Calculated properties

According to r2SCAN with HSE06 band edges, a substitutional vanadium impurity at the Y site in triclinic SrY₂Si₃O₁₀ (P1̄, No. 2) (site 2i at 0.34 0.24 0.69, in the growth that favours it most) has a formation energy with Fermi level in mid gap of 0.40 eV.